Relaxed structures from a DFT study of In at the Σ5 (001) twist grain boundary in bcc Mo

They can include metastable forms and reference structures, such as a clean host or a free molecule. Learned potentials proposed many of the starting structures, and made any amorphous part.

A slab (InMo163), relaxed in r2SCAN with the first 32 atoms held:
164
Lattice="9.9636 0 0 0 9.9636 0 0 0 38.3" pbc="T T F"
Mo 6.091 0.108 15.738
Mo 8.925 0.887 15.743
Mo 5.013 2.987 15.703
Mo 1.109 5.09 15.738
Mo 3.943 5.869 15.743
Mo 0.031 7.969 15.703
Mo 1.841 2.189 15.95
Mo 8.189 3.787 15.952
Mo 6.823 7.171 15.95
Mo 3.207 8.769 15.952
Mo 3.747 1.057 17.239
Mo 6.282 4.921 17.241
Mo 8.729 6.039 17.239
Mo 1.3 9.903 17.241
Mo 6.525 2.136 17.725
Mo 3.495 3.86 17.706
Mo 1.543 7.118 17.725
Mo 8.477 8.842 17.706
Mo 9.441 1.721 18.032
Mo 0.591 4.265 18.031
Mo 4.458 6.703 18.032
Mo 5.572 9.247 18.031
Mo 1.653 2.368 19.405
Mo 8.374 3.621 19.4
Mo 6.635 7.35 19.405
Mo 3.392 8.603 19.4
Mo 7.506 0.505 19.589
Mo 4.61 1.551 19.585
Mo 5.417 4.436 19.588
Mo 2.524 5.487 19.589
Mo 9.592 6.533 19.585
Mo 0.435 9.418 19.588
Mo 8.78 1.11 6.5
Mo 2.245 1.885 6.504
Mo 4.793 3.1 6.502
Mo 8.226 3.881 6.504
Mo 0.806 5.091 6.501
Mo 4.243 5.868 6.501
Mo 6.786 7.079 6.504
Mo 0.256 7.859 6.502
Mo 2.803 9.075 6.504
Mo 6.233 9.85 6.5
Mo 1.017 0.008 7.944
Mo 4.032 0.988 7.944
Mo 6.993 1.999 7.941
Mo 0.048 2.98 7.94
Mo 3.008 3.991 7.943
Mo 6.025 4.974 7.946
Mo 8.987 5.984 7.946
Mo 2.041 6.968 7.943
Mo 5.001 7.979 7.94
Mo 8.019 8.96 7.941
Mo 6.013 0.001 9.538
Mo 8.999 0.994 9.538
Mo 5.011 2.988 9.534
Mo 8.007 3.983 9.549
Mo 1.025 4.986 9.538
Mo 4.023 5.973 9.538
Mo 7.006 6.976 9.549
Mo 0.037 7.971 9.534
Mo 3.021 8.967 9.55
Mo 2.028 1.992 9.55
Mo 4.015 0.996 11.111
Mo 7.005 1.995 11.098
Mo 0.034 2.988 11.098
Mo 3.024 3.982 11.099
Mo 6.017 4.98 11.109
Mo 8.995 5.979 11.109
Mo 2.025 6.977 11.099
Mo 5.015 7.971 11.098
Mo 8.008 8.964 11.098
Mo 1.034 9.962 11.111
Mo 6.013 0.007 12.674
Mo 9 0.989 12.675
Mo 2.018 1.996 12.721
Mo 5.014 2.99 12.665
Mo 8.016 3.981 12.721
Mo 1.026 4.992 12.673
Mo 4.023 5.967 12.674
Mo 6.996 6.978 12.721
Mo 0.035 7.969 12.665
Mo 3.031 8.962 12.721
Mo 7.006 2.013 14.229
Mo 0.033 2.988 14.222
Mo 3.026 3.965 14.23
Mo 2.024 6.994 14.23
Mo 5.016 7.972 14.222
Mo 8.007 8.947 14.229
Mo 1.073 0.007 14.261
Mo 3.977 0.988 14.26
Mo 6.051 4.991 14.26
Mo 8.961 5.968 14.259
Mo 2.524 0.503 21.052
Mo 9.503 1.536 21.058
Mo 6.529 2.494 21.066
Mo 3.5 3.495 21.069
Mo 0.53 4.455 21.054
Mo 7.506 5.485 21.055
Mo 4.521 6.518 21.053
Mo 1.545 7.475 21.071
Mo 8.483 8.477 21.063
Mo 5.513 9.437 21.057
Mo 1.53 2.487 22.624
Mo 8.502 3.501 22.621
Mo 6.514 7.469 22.617
Mo 3.52 8.484 22.621
Mo 7.507 0.503 22.657
Mo 4.521 1.503 22.657
Mo 5.511 4.491 22.654
Mo 2.524 5.484 22.656
Mo 9.504 6.482 22.658
Mo 0.529 9.472 22.656
Mo 2.526 0.502 24.199
Mo 9.501 1.505 24.213
Mo 6.513 2.495 24.197
Mo 3.518 3.492 24.212
Mo 0.534 4.488 24.197
Mo 7.505 5.479 24.203
Mo 4.518 6.487 24.193
Mo 1.532 7.479 24.203
Mo 8.503 8.471 24.199
Mo 5.519 9.47 24.198
Mo 7.504 0.512 25.799
Mo 4.519 1.499 25.8
Mo 1.528 2.492 25.795
Mo 8.509 3.489 25.795
Mo 5.526 4.488 25.79
Mo 2.527 5.481 25.801
Mo 9.511 6.481 25.804
Mo 6.513 7.484 25.776
Mo 3.512 8.477 25.795
Mo 0.532 9.471 25.796
Mo 2.521 0.489 27.347
Mo 6.515 2.505 27.315
Mo 0.535 4.499 27.339
Mo 7.513 5.468 27.35
Mo 4.51 6.484 27.329
Mo 1.53 7.484 27.322
Mo 8.52 8.47 27.339
Mo 5.516 9.482 27.336
Mo 9.493 1.499 27.382
Mo 3.524 3.482 27.355
Mo 1.508 2.481 28.933
Mo 6.515 7.484 28.892
Mo 7.483 0.503 28.957
Mo 4.527 1.516 28.97
Mo 8.488 3.485 28.961
Mo 5.544 4.498 28.966
Mo 2.506 5.502 28.968
Mo 9.516 6.498 28.997
Mo 3.53 8.461 28.986
Mo 0.573 9.43 28.957
Mo 6.531 2.494 30.316
Mo 1.537 7.484 30.314
Mo 2.541 0.693 30.434
Mo 0.611 4.333 30.425
Mo 7.514 5.629 30.403
Mo 4.648 6.471 30.415
Mo 8.4 8.48 30.423
Mo 5.493 9.354 30.413
Mo 3.522 3.546 30.454
In 9.443 1.41 30.9
Mo 1.873 2.675 31.85
Mo 6.529 7.485 31.794
